When a neutral Pd vacancy defect (Va_Pd) in PdVTi3Si3 (space group Pm) (32-atom simulation cell) is calculated with r2SCAN-L, the density of states within about 0.4 eV of the Fermi level is 0.794 states/eV per atom.

We ran r2SCAN+D3(BJ) on a C dopant on an In site (CIn) (site 2 of 2) in In2Te5 (space group P1) (1 of 8 replaced) and found that its substitution energy is 5.16 eV.

We ran rVV10 on a free-standing 2D crystal of BSe (space group P-3m1) (2-layer-thick film) and found that its ionization potential is 5.41 eV.

We ran PBEsol+DMFT on Na2NiPbO4 (space group P2/m) and found that its largest lasting moment of a d shell in the paramagnet is 1.889 μB and its largest instantaneous moment of a d shell is 1.921 μB.